[MACE-MPA-0 (machine-learned potential)] Ni2PdSn (Fm-3m): energy of formation = -0.2 eV per atom
[PET-MAD-S 1.6+D3(BJ) (machine-learned potential)] PbSnP2 (No. 160), (0001)-plane biaxial strain: +3%: volume = 32 Å³ per atom
[DFT-PBE] K6PAs (No. 187): energy of formation = -0.3 eV per atom
[DFT-PBEsol] AuSbSSe (No. 38), 1 GPa: longest distance from Au to its first shell of neighbours = 2.686 Å, change in volume = -1.392 %